DFT results

According to LAK on r2SCAN geometries, an O atom (bonded to 2 In and 1 Zn; 2.40 Å from the defect) at an O vacancy (charge +2; the missing O was bonded to 2 In and 1 Ga; nearest metals In at 2.1 Å, In at 2.4 Å, Ga at 2.8 Å, Ga at 3.1 Å and Zn at 3.3 Å) in amorphous In-Ga-Zn-O (In:Ga:Zn = 2:3:1) (remark: such values missed their lab check; a learned potential made the glass; includes a lasting rearrangement of the glass) has a ¹⁷O C_Q of 4.92 MHz. According to HSE06 ΔSCF on r2SCAN+rVV10 geometries, a Ti atom (bonded to 4 N, and to O of the surface) of intact adsorbed Ti(NMe2)4 on hydroxylated monoclinic ZrO2(-111), with 4.5 bridging OH per nm² (coverage 0.75 per nm²) (remark: its lab check passed, but had no case like this; its calibration, in a metal, may not carry over; a bond of the surface opens; less sure for a transition metal in a compound) has a BE(Ti 2p3/2) relative to E_vac of the surface prior to adsorption (single-line experimental calibration) of 460.91 eV. At the r²SCAN level, a Ga atom (bonded to 4 O; 3.34 Å from the defect) at an O vacancy holding one H (charge -1; as H on metal; the missing O was bonded to 1 In and 3 Ga; nearest metals Ga at 1.4 Å, Ga at 2.0 Å, Ga at 2.3 Å, In at 3.1 Å and Ga at 3.3 Å) in amorphous indium gallium oxide with an atomic In:Ga ratio of 1:2 (remark: such values missed their lab check; a learned potential made the glass; metals trap two of the electrons, and in HSE06 such forms are almost never as stable as charge +1) shows a C_Q(⁷¹Ga) of 21.1 MHz and a quadrupole asymmetry parameter η of 0.73. At the ωB97X-D3(BJ) level, the reactant complex of the gas-phase oxidative addition Ru(CH3)Cp(CO) + HBr → RuH(CH3)CpBr(CO) (singlet state) shows an entropy minus the summed entropies of the isolated reactants, all at 1 bar and 298 K of -145.1 J/(mol K) and a total Hirshfeld charge of the reactant 1 fragment of -0.18 e. At the RPBE level, Ni migration along the Σ9 (221)[1-10] symmetrical tilt grain boundary in fcc Al (remark: the same calculation in r2SCAN missed its lab check) shows an excess energy of Ni on a substitutional site over the most favorable Ni configuration there of 0.34 eV, an E(Ni_Al + V_Al pair) − E(most stable Ni state there) of 0.50 eV and an energy of interstitial or interstitialcy Ni above the most favourable Ni configuration there of 0.00 eV. According to r²SCAN, vacancy-assisted platinum migration in orthorhombic TiSi2 in Cmcm, #63 (substituting for Si, with an Si vacancy partner, cell setting a < c < b) has a net atomic charge of Pt from Bader analysis, lowest-energy state of -1.49 e, a Pt magnetic moment in the lowest-energy configuration of 0 μ_B, a ground-state relaxation volume of -0.2 Å³, a shortest Pt-Si distance in the lowest-energy state of 2.47 Å and a shortest Pt-Ti distance in the lowest-energy state of 2.69 Å. At the r2SCAN+rVV10 level, a gain peak (mostly the O-H stretch of OH bonded to two Hf; the lower in wavenumber of 2 such) in the infrared difference spectrum (after less before, reacting groups only, field normal to the surface, 20 cm-1 line width) of the step O-HfCl3* + H2O → O-HfCl2(OH)* + HCl (earlier: HfCl4 binds at O-H and loses Cl as HCl) on amorphous HfO2 with 6.7 OH per nm² (1.2 nm² cell) (remark: such values missed their lab check in r2SCAN+rVV10; one small patch, and a learned potential made the glass; the product may have lower forms) shows a band position (harmonic approximation) of 3711 cm^-1. According to rev-vdW-DF2, the reaction HfCp(NH)Cl2* → Hf(HCl)CpNCl* on Hf/N-terminated HfN(100) (remark: this method puts whole depositions too far uphill) has a ΔE of reaction with adsorbates at infinite separation of 3.01 eV. According to LAK on r2SCAN geometries, a Ga atom (bonded to 5 O; 3.69 Å from the defect) at an O vacancy (charge 0; the missing O was bonded to 2 Ga and 1 Zn; nearest metals Zn at 1.5 Å, Ga at 1.6 Å, Ga at 2.5 Å, Zn at 3.0 Å and Ga at 3.3 Å) in amorphous Ga-Zn oxide (Ga:Zn = 1:1) (remark: such values missed their lab check; a learned potential made the glass) has a C_Q(⁷¹Ga) of -21.3 MHz. According to r2SCAN+rVV10, HBr/Y2O3(111) (bixbyite phase, coverage 0.5 nm⁻², clean starting surface) (1.94 nm² surface cell) has a mean net atomic charge (Bader) before modification, surface O that gains 1 added H neighbors of -1.44 e, a q_O from Bader analysis, averaged over surface O with 1 bonded added H, after modification of -1.36 e, a starting mean length of the surviving O–Y back bonds at surface O to which 1 added H will be bonded of 2.198 Å and a mean O–Y back-bond length after modification, intact back bonds of surface O bonded to 1 added H of 2.400 Å. According to transition-state theory on RPBE//r2SCAN+rVV10, the ligand transfer F* + Ga(CH3)3 → CH3* + GaF(CH3)2, which hands CH3 to a top Zr atom (originally bonded to 6 F) on β-phase ZrF4(-111) (1.80 nm² surface cell) (remark: r2SCAN+rVV10 missed its lab check on barriers; a higher saddle may lie on the way; a lower path may exist; the products lie above the transition state) has a log10 of the rate per vacant site in s⁻¹ for barrier crossing from the gas phase, 1 Torr and 150 °C of -13.4, a log10 of the rate per vacant site in s⁻¹ for barrier crossing from the gas phase, 1 Torr and 250 °C of -11.0 and a log10 of the rate per vacant site in s⁻¹ for barrier crossing from the gas phase, 1 Torr and 350 °C of -9.4. According to RPBE on rescaled rev-vdW-DF2 geometries, Hf_Si in CoSi2(110) (Co/Si-terminated, site depth 3.8 Å) (remark: the same calculation in rev-vdW-DF2 missed its lab check on pure metals) has an energy to replace one silicon atom with hafnium using the elemental solids as reservoirs of 0.33 eV. According to r²SCAN, an O atom (bonded to 1 In and 2 Ga; 3.20 Å from the defect) at an O vacancy (charge +2; the missing O was bonded to 3 Ga; nearest metals Ga at 2.4 Å, Ga at 2.8 Å, Ga at 2.9 Å, Ga at 3.2 Å and Ga at 3.3 Å) in amorphous In-Ga-Zn-O (In:Ga:Zn = 1:4:1) (remark: such values missed their lab check; a learned potential made the glass; includes a lasting rearrangement of the glass) has a ¹⁷O C_Q of 5.21 MHz and a quadrupole asymmetry parameter η of 0.66. According to ωB97M-V/SMD//B3LYP-D4, the third transition state in the aqueous oxidation of the Ga-P bond of Ga(OH)2(H2O)-PH2 (a cluster model of GaP) by H2O2 (6 further explicit waters, etchant at 1 mol/L, multistep oxidation; at this point: P-O forms, Ga-P breaks, O-O breaks and H transfer) (remark: probably too high, as this functional overestimates saddles with a long O-O bond) has a Wiberg index of the scissile Ga–P bond to the leaving group of 0.20, a q_IAO(central Ga) of 1.30 e and an intrinsic atomic orbital (IAO) charge of the departing phosphorus of 0.39 e. According to LDA, monolayer TaOClI (NbOI2 type, ordered Cl/I bridges, metals paired across the chlorine bridges) (relaxed from a polar initial structure) (remark: not checked against measurements; it has no polar well) has a lattice constant along the M–O chain axis of 3.831 Å, a lattice parameter along the halogen-bridged axis of 7.032 Å, a geometric thickness (between the outermost planes of atomic centers) of 3.87 Å and a M–M bond alternation across the halogen bridges, long minus short of 1.256 Å. According to rev-vdW-DF2, the surface reaction AlI3* → AlI2* + I* on NiAl (110), Al/Ni-terminated, carrying 3.7 Cp per nm² beforehand (surface cell area 1.64 nm²) (remark: the barrier may be too high, as the path starts above the reactants' lowest state; the saddle has no imaginary mode on a rigid slab) has a transition-state Al–I bond length for the bond being broken of 4.50 Å, a q_ads(TS), net Bader charge of 0.06 e and a ΔE_ZPE‡ for the forward reaction of -0.01 eV. According to HISS, a Si dangling bond (backed by three O) with added O near the interface of SiO2 on Si0.75Ge0.25(110) strained to Si (within non-crystalline SiO2, 4.3 Å from interface no. 2) (remark: one site in one model; the site was built around H, so may be tight; a lower structure may be missing; not checked against measurements) has a passivation energy referenced to molecular O2 (negative = exothermic, EF at mid-gap of Si0.75Ge0.25) of -2.89 eV and a passivation reaction energy (negative if exothermic) from H2O, releasing H2 (Fermi level at mid-gap of Si0.75Ge0.25) of -0.13 eV. At the BEEF-vdW on rescaled rev-vdW-DF2 geometries level, H diffusion into the Al/Ru-terminated RuAl(110) surface (adsorbed hydrogen at 10.5 atoms per nm² (8 per cell), only the most loosely bound atom leaving the adlayer, from its most favorable surface site to its most favorable site at most 2.15 Å below the surface) (remark: not checked against measurements) shows a zero-point-exclusive overall barrier height of 1.06 eV. According to RPBE//rev-vdW-DF2, the reaction SiH4* → SiH3* + H* on Si-terminated IrSi(011) (axes b < a < c) precovered with 7.6 Si per nm² (1.57 nm² cell) (remark: the reactant is unbound in this method, so this means little) has an Ea from the adsorbed reactant of 0.32 eV. According to PBEsol ΔSCF on HSE06 geometries, an O atom (bonded to 1 Si at 1.59 Å and 1 Ga at 1.80 Å with an angle of 126°; 4.1 Å from the defect's centre; 0.9 Å into the amorphous SiO2 from the interface at the Ga face (0001) of GaN) at an N vacancy with added O (charge 0; spin moment 1 μB; 1.4 Å into the GaN from the interface at the Ga face (0001) of GaN) in a stack of SiO2 on the polar faces of GaN (remark: atoms' shifts narrowly missed their lab check; one small model of the interface; the mean of any spin-split line) has an O 1s binding energy shift with respect to the same atom without the defect of -0.85 eV. At the r2SCAN+rVV10 level, the etch step (*O)2SiF2 + HF(g) + NH3(g) → (*O)SiF3 + *OH + NH3(g) (HF breaking the Si-O back bond, with NH3 as the proton's relay; once the site has reacted with 1 HF) on OH-terminated α-cristobalite SiO2(101) (4.9 single silanols/nm²) (1.63 nm² surface cell) (remark: not checked against measurements) shows a reaction energy ΔE = E(separated products) − E(separated reactants) of -0.43 eV, a ΔE (separated reactants → separated products, best site) of -0.50 eV, a reaction energy to the adsorbed products, referenced to the separated reactants, excluding desorption of -1.20 eV and a desorption energy (E_des) of the gas-phase product of 0.77 eV. According to RPBE on rescaled r2SCAN geometries, Nb4N3 in I4/mmm has an enthalpy of formation of -0.85 eV per atom. At the ωB97M-V/SMD//B3LYP-D4 level, the transition state in the aqueous cleavage of the Si-O bond of Si(CH2Cl)(CH3)2-OSiH3 (a cluster model of a silylated oxide or low-k film) by acid hydrolysis with H3O⁺ (3 further explicit waters, etchant at 1 mol/L, direct path with no adduct; at this point: Si-O forms, Si-O breaks and H transfer) shows a Wiberg index of the scissile Si–O bond to the leaving group of 0.52, a q_IAO(central Si) of 1.52 e, an intrinsic atomic orbital (IAO) charge of the departing oxygen of -0.86 e and a Wiberg bond index of the forming Si–O bond of 0.09. At the rev-vdW-DF2 level, one substitutional antimony atom on the molybdenum sublattice 1.2 Å below the hexagonal MoSi2(10-11) surface terminated by silicon (Sb does not stay on-site when relaxed) (remark: this method missed its lab check on pure metals; metastable, as the impurity lies lower away from the site) shows a substitution energy E_sub with SbH3 gas minus 3/2 H2 as the Sb reservoir and solid Mo as the Mo reservoir of 0.05 eV and a segregation energy relative to the equivalent site 4.6 Å below the surface (negative if this site is favored) of -4.21 eV. At the HSE06 at r2SCAN's lattice level, the hydrogen-hydrogen pair (H_i–H_i) in zircon (ZrSiO4) (charge state 0, C2 symmetry) shows a H–H bond length at the defect of 0.736 Å. At the r²SCAN level, (111) cleavage through a layer of substitutional Cr on Rh sites in cubic Rh in Fm-3m, #225 (4.0 Cr atoms/nm² (1 per 4 primitive surface cells), charge-neutral supercell, cleaved between atomic layers 2.19 Å apart) (remark: r2SCAN probably overstates the clean faces' magnetism) shows a largest magnetic moment on any atom after complete rigid separation of 3.07 μ_B. At the r2SCAN+rVV10 level, the reaction Ga-O + NH3 → Ga-NH2 + H-O of one molecule with one Ga-O bond in non-crystalline Ga2O3 (at one 1.79 Å bond picked for a low transition state and for a low product, with the attacked Ga bonded to 4 O, and the leaving O to 2 Ga at an angle of 103° to the bond, with the molecule beside it, before it reacts) (remark: a learned potential made the glass; other bonds change too) shows a net atomic charge on the attacked Ga (Bader) of 1.94 e, a Bader charge on the leaving O atom of -1.30 e, a net atomic charge of the molecule's N from Bader analysis of -1.31 e and a Bader charge of the transferred hydrogen of 0.53 e. According to r2SCAN+rVV10, a 3-atom Mg cluster on bare β-Mo2N(001) (lowest form found, unreacted with the surface) (remark: this method missed its lab check; the slab's magnetism may be an artefact) has an island binding energy per atom with respect to well-separated adatoms (> 0 if bound) of 0.25 eV, an energy required to detach a single atom from the cluster onto the bare surface as an isolated adatom of 0.41 eV, an energy per atom relative to the bulk metal of -0.30 eV and an Eb/n relative to isolated gas-phase atoms (positive = bound) of 2.12 eV. According to RPBE ΔSCF on r2SCAN+rVV10 geometries, a Cl atom (bonded to 3 W of the surface) of reacted MoO2Cl2 (split into ClMoO2 (on W) and Cl (on W)) on p(2×1)-O/W(110) (0.5 ML, threefold hollow) (surface coverage 0.88 nm⁻²) (remark: not checked against measurements; other products may be lower) has a BE(Cl 2p3/2) + Φ(adsorbate-free surface) − BE(Cl 2p3/2, Cl bonded to Mo in MoO2Cl2 gas) of -2.32 eV. At the r²SCAN level, a-In-Zn-O (In:Zn = 5:1) containing an O_i defect (charge -1, with O bonded to Zn at 1.97 Å, Zn at 2.10 Å, In at 2.17 Å, In at 2.19 Å) (remark: a learned potential made the glass) shows an atoms-in-molecules (AIM) charge on that oxygen atom of -1.30 e. At the RPBE//rev-vdW-DF2 level, the reaction TaH3(NH3)Cp2* → TaH2(NH3)Cp2* + H* on N-terminated ε-TaN(10-11) (remark: this method puts whole depositions too far uphill; an adsorbate's ring lies on the surface, and has nearly left its metal) shows a ΔE of reaction with adsorbates at infinite separation of -1.44 eV. According to r²SCAN, polar orthorhombic (Pca21) HfO2 with Er on 6.25% of the cation sites and compensating vacancies on 1.56% of the O sites ((111) film at -2% biaxial strain, one quasi-random Hf30Er2O63 cell, uniform polarization reversal with oxygen crossing the cation planes, through Pbcm) (remark: not checked against measurements) has a ferroelectric switching barrier of 164.2 meV per formula unit, an end-point energy difference of the switching path (final minus initial) at fixed dopant arrangement of 8.7 meV per formula unit and a spontaneous polarisation along c, taken as half the switched charge of 67.4 μC/cm2.